LiAgZn4Al2O8 [P2_1], (2 0 1) surface
functional: r2SCAN
E_vac − E_VBM: 5.9 eV

NaCu2VO4 [C2/c], (31-2) surface
functional: r2SCAN
E_vac − E_VBM: 4.7 eV

Cu2Ta4O11 [C2/c], (1 0 -1) surface
functional: r2SCAN+U
E_vac − E_VBM: 5.8 eV

MgAl2SiP4 [Pmn21], (010) surface
functional: r2SCAN
E_vac − E_VBM: 5.8 eV

BaPbSe2 [P2_1/c], (0 1 0) surface
functional: r2SCAN
E_vac − E_VBM: 4.4 eV

NaSr2BiTe [P4/nmm], (0 0 1) surface
functional: r2SCAN+rVV10
E_vac − E_VBM: 3.7 eV

FeTiTe [F-43m], (110) surface, no spin
functional: r2SCAN
E_vac − E_VBM: 3.8 eV

Tl4V2O7 (thallium pyrovanadate) [P-3m1], (0001) surface
functional: r2SCAN
E_vac − E_VBM: 5.2 eV

NaY2Al7C7 [R3m], (11-20) surface
functional: r2SCAN
E_vac − E_VBM: 3.8 eV

Ba5Cr2O7 [Immm], (0 0 1) surface
functional: r2SCAN
E_vac − E_VBM: 1.6 eV

TlNdS2 [R-3m], (0001) surface
functional: r2SCAN+rVV10
remark: 4f levels left out
E_vac − E_VBM: 4.6 eV

MoTe2 [P-62c], (0001) surface
functional: r2SCAN+rVV10
E_vac − E_VBM: 5.1 eV
lab value: MoTe2 (P63/mmc): ionisation energy = 4.9 eV ((0001) face, photoemission)

CuSc15O24 [R-3], (40-41) surface
functional: r2SCAN
E_vac − E_VBM: 6.4 eV

ThAl4C4 [P-3m1], (01-11) surface
functional: r2SCAN
E_vac − E_VBM: 3.9 eV

LiSbO2 [C2/c], (010) surface
functional: r2SCAN
E_vac − E_VBM: 5.2 eV

Be2GaSi2N5 [P2_1], (1 0 -1) surface
functional: r2SCAN
E_vac − E_VBM: 6.2 eV

NdAgCl4 [I4_1/a], (1 0 0) surface
functional: r2SCAN+rVV10
remark: 4f levels left out
E_vac − E_VBM: 7.2 eV

MgZn2O3 [Immm], (1 3 0) surface
functional: r2SCAN
E_vac − E_VBM: 5.1 eV

NiTh(BO3)2 [R-3], (10-14) surface
functional: r2SCAN+U
E_vac − E_VBM: 6.2 eV

Ca3AsN [Pnma], (010) surface
functional: r2SCAN+rVV10
E_vac − E_VBM: 2.1 eV

YCuF4 [I4_1/a], (1 1 2) surface
functional: r2SCAN
E_vac − E_VBM: 4.2 eV

ordered Ba0.5Ca0.5H2 [Pnma], (1 1 2) surface
functional: r2SCAN
E_vac − E_VBM: 4.4 eV

KSrBiMoO6 [Pna21], (100) surface
functional: r2SCAN
E_vac − E_VBM: 6.1 eV

NaAgMoO4 [Imma], (001) surface
functional: r2SCAN
E_vac − E_VBM: 6.0 eV

Mo4SiSe8 [F-43m], (1 0 0) surface
functional: r2SCAN+rVV10
E_vac − E_VBM: 4.8 eV

UO2(SeO3) (uranyl selenite) [C2/c], (1 0 0) surface
functional: r2SCAN+D4
E_vac − E_VBM: 8.7 eV

ordered IrTe1.5Se1.5 [Pmn2_1], (1 0 0) surface
functional: r2SCAN+rVV10
E_vac − E_VBM: 5.0 eV

SnTaO4 [C2/c], (1 0 0) surface
functional: r2SCAN
E_vac − E_VBM: 6.4 eV

Nd6Mg3O2N2Se6F2 [P-1], (1 1 1) surface
functional: r2SCAN
remark: 4f levels left out
E_vac − E_VBM: 5.1 eV

TaSbO5 [P2_1/c], (1 0 0) surface
functional: r2SCAN
E_vac − E_VBM: 7.5 eV

K3GdSc2O6 [C2/m], (1 3 1) surface
functional: r2SCAN
E_vac − E_VBM: 3.9 eV

Ag2SnSe2S [Cmc21], (100) surface
functional: r2SCAN+rVV10
E_vac − E_VBM: 5.6 eV